First-principles data

Formula	Symmetry	Functional	Remark	Energy of mixing from CsGaBiH and CsAlBiH in the P3m1 structure [meV/atom]
Bi$_3$GaAl$_2$Cs$_3$H$_3$	R3	HISS+SOC	doubtful: the reference from which the result counts may be unsound	2.540